DFT results

Calculations on ScF3 [Pm-3m] with LDA yield a low-frequency dielectric constant of 8.

Calculations on VTaGe [P4/nmm] with PBEsol yield a formation energy from the elements of -0.4 eV atom⁻¹.

Calculations on Y3BiSe4F4 [P3m1] with r2SCAN+D3(BJ) yield a theoretical bandgap of 2.1 eV.

Calculations on NaAuPbTe2 [P2/c] with optB86b-vdW yield a V/N of 32 Å³/atom.

Calculations on CdBaO2 [P3_121] with SCAN+rVV10 (remark: doubtful) yield a hole effective mass (harmonic mean over directions) of 4.210 m₀.

Calculations on Rb4H2O2BrCl [Pm] with PBEsol yield a V/N of 25 Å³/atom.

With r2SCAN, we obtain for Sc2CS [I-42d] a theoretical bandgap of 1.4 eV.

With HSE06+D3(BJ), we obtain for IO2F [Cc] (+3% biaxial strain in the (010) plane) (remark: doubtful: it relaxed to a cell whose proportions differ from the given one's by over 8%) a V/N of 16 Å³/atom.

Calculations on MgBr2 [P6_3mc] with r2SCANh yield a theoretical E_g (direct) of 5.857 eV. As measured, MgBr2 (P-3m1) has a band gap of 8.2 eV.

Calculations on yavapaiite-type BaGeP2O8 with PBEsol yield a minimum optical phonon frequency ω_min at the Γ point (imaginary modes negative) of 71.25 1/cm.

Calculations on CdSiN2 [I-42d] (at 4 GPa) with PET-OMAD-S+D3(BJ) (machine-learned potential) yield a V/N of 11 Å³/atom.

With PBEsol, we obtain for ThSrCl6 [R-3] (+0.75% shear strain between [11-20] and [0001]) (remark: without LO-TO splitting) a highest optical phonon frequency at Γ of 302 1/cm.

Calculations on PdPtTe4 [P-3m1] with PBEsol yield an elastic constant C44 of 32.23 GPa, a polarization-averaged intraband plasma energy of 5.235 eV, a Drude plasma frequency for light polarized in the basal plane of 5.404 eV, a c-axis unscreened plasma energy of 4.880 eV, an orientation-averaged ρλ product of 13.82 10⁻¹⁶ Ω m² and a basal-plane resistivity scaling figure of merit (ρ_0λ) of 13.41 10⁻¹⁶ Ω m².

With OFR2, we obtain for Al7AuSr2 [P-4m2] a theoretical bandgap of 0.0 eV.

Calculations on AsP3 [P-3m1] with rVV10 yield a V/N of 22 Å³/atom.

Calculations on AgPd5Si [P4/mmm] with optB88-vdW yield a V/N of 16 Å³/atom.

With r2SCAN, we obtain for WLaF6 [Fm-3m] an average DOS within approximately ±0.2 eV of the Fermi level of 1.778 states/eV per atom.

Calculations on LuSb2O4Cl [P4/mmm] (+1.6% biaxial strain in the (100) plane) with MACE-MPA-0 (machine-learned potential) yield a V/N of 16 Å³/atom.

With PBEsol, we obtain for WNb3Ta2 [R-3m] an average DOS within approximately ±0.2 eV of the Fermi level of 0.438 states/eV per atom, a G_Hill of 75.03 GPa, a modulus of elasticity (Hill average) of 201.2 GPa, an elastic constant C11 of 301.0 GPa, an elastic constant C12 of 150.7 GPa and an elastic constant C13 of 170.1 GPa.

With r2SCAN, we obtain for ScHfGa6 [P4/mmm] a formation energy from the elements of -0.5 eV atom⁻¹.

Calculations on BeMg2Zn2Te5 [R3m] with r2SCAN yield a V/N of 29 Å³/atom.

Calculations on CoLaSi2 [Cmcm] with r2SCAN yield a ρ_calc of 5.844 g/cc, a mean NN distance of 2.526 Å, a lattice parameter a of 4.192 Å, a b lattice parameter of 16.95 Å, a lattice parameter c of 4.062 Å and a mean bond length between the Co site and its 4 nearest neighbours of 2.304 Å.

With r2SCAN+D3(BJ), we obtain for W2S3Te [P3m1] a minimum optical phonon frequency ω_min at the Γ point (imaginary modes negative) of 24.90 1/cm.

Calculations on ZnLiCsS2 [I-4m2] with HSE06 yield a lattice parameter a of 4.060 Å, a lattice parameter c of 14.19 Å, a ρ_calc of 3.823 g/cc, a mean NN distance of 2.656 Å and an average nearest-neighbor distance around Zn (CN = 4) of 2.408 Å.

Calculations on Ag4KCsRb2Se4 [C2/m] with PBEsol yield a V/N of 29 Å³/atom.

Calculations on Mg2ScTaO6 [R3] with r2SCAN yield a V/N of 11 Å³/atom.

Calculations on Pt5Sr [P6/mmm] with HSEsol yield a theoretical bandgap of 0.0 eV.

With r2SCAN, we obtain for PbSr2Se3 [P-3m1] a lattice parameter a of 4.421 Å, a lattice parameter c of 10.84 Å, a ρ_calc of 5.606 g/cc and a mean NN distance of 3.125 Å.

Calculations on MgMoZr2 [P4/mmm] with vdW-DF3-opt1 yield an average DOS within approximately ±0.2 eV of the Fermi level of 0.970 states/eV per atom and a mean Fermi velocity ⟨v_F⟩ of 3.180 10⁵ m/s.

With r2SCAN, we obtain for LaMg3Ca2 [P4/mmm] an average DOS within approximately ±0.2 eV of the Fermi level of 0.941 states/eV per atom, a polarization-averaged intraband plasma energy of 3.346 eV, a Drude plasma frequency for light polarized in the basal plane of 3.613 eV, a c-axis unscreened plasma energy of 2.736 eV, an orientation-averaged ρλ product of 18.39 10⁻¹⁶ Ω m² and a basal-plane resistivity scaling figure of merit (ρ_0λ) of 15.80 10⁻¹⁶ Ω m².

Calculations on Ni2B [I4/mcm] with r2SCAN yield a theoretical bandgap of 0.0 eV. In experiments on it, the band gap is 0 eV (metallic, no gap).

With HSE06, we obtain for tetragonal perovskite NbKO3 (+2% uniaxial strain along [001]) a theoretical bandgap of 3.0 eV.